Simulation summary

* Pt2SnSi (space group P21/m): PBEsol mean distance from the Sn site to its 8 nearest neighbours 2.959 Å